Relaxed structures from a DFT study of the reaction SiH3N(CH3)2* → SiH2N(CH3)2* + H* on Si-terminated Mo3Si(110) precovered with 3.0 CO per nm²

They can include metastable forms and reference structures, such as a clean host or a free molecule. Learned potentials proposed many of the starting structures, and made any amorphous part.

A slab (C4Mo48O4Si24), relaxed in rev-vdW-DF2 with the first 32 atoms held:
80
Lattice="11.9807 0 0 -3.9936 11.2955 0 0 0 22.5" pbc="T T F"
Si 5.99 0 6
Si 9.984 1.412 6
Si 1.997 2.824 6
Si 5.99 4.236 6
Si -1.997 5.648 6
Si 1.997 7.06 6
Si 5.99 8.472 6
Si -1.997 9.884 6
Mo 0.499 0.706 6.865
Mo 3.494 0.706 6.865
Mo -0.499 3.53 6.865
Mo 8.486 3.53 6.865
Mo 4.493 6.354 6.865
Mo 7.488 6.354 6.865
Mo 0.499 9.178 6.865
Mo 3.494 9.178 6.865
Mo 7.987 0.706 7.729
Mo 5.99 2.118 7.729
Mo 3.994 3.53 7.729
Mo 1.997 4.942 7.729
Mo 0 6.354 7.729
Mo -1.997 7.766 7.729
Mo 7.987 9.178 7.729
Mo 5.99 10.589 7.729
Mo 1.498 2.118 8.594
Mo 10.483 2.118 8.594
Mo 6.489 4.942 8.594
Mo 9.485 4.942 8.594
Mo 2.496 7.766 8.594
Mo 5.491 7.766 8.594
Mo -1.498 10.589 8.594
Mo 1.498 10.589 8.594
Si 3.989 1.405 9.435
Si 7.999 2.825 9.43
Si -0.004 4.233 9.43
Si 3.991 5.659 9.43
Si 7.983 7.054 9.439
Si -0.005 8.479 9.437
Si 3.992 9.879 9.43
Si -3.985 11.293 9.437
Mo 9.463 0.603 10.311
Mo 6.576 0.771 10.318
Mo 5.426 3.438 10.312
Mo 2.528 3.633 10.318
Mo 1.407 6.298 10.311
Mo -1.418 6.409 10.314
Mo -2.55 9.102 10.323
Mo 6.515 9.271 10.314
Mo 7.981 4.929 11.146
Mo 5.98 6.344 11.146
Mo 2.007 0.724 11.157
Mo 0.003 2.116 11.151
Mo 9.984 3.517 11.156
Mo 3.981 7.761 11.155
Mo 1.993 9.18 11.15
Mo 0.013 10.606 11.157
Mo 8.402 7.646 12.037
Mo 4.46 2.073 12.132
Mo 7.554 2.206 12.069
Mo 3.555 5.034 12.069
Mo 0.402 4.803 12.244
Mo 4.393 10.451 12.244
Mo -0.424 7.9 12.266
Mo 7.589 10.705 12.265
Si 6.022 0.078 12.686
Si 9.922 1.331 12.671
Si 2.059 2.879 12.687
Si 5.945 4.171 12.683
Si -1.964 5.731 12.67
Si 1.942 6.975 12.67
Si 6.058 8.53 12.67
Si -2.024 9.845 12.672
C 0.463 4.776 14.27
C -0.501 7.886 14.29
C 4.341 10.496 14.27
C 7.595 10.626 14.289
O 0.475 4.75 15.425
O -0.52 7.89 15.446
O 4.306 10.496 15.425
O 7.603 10.608 15.445
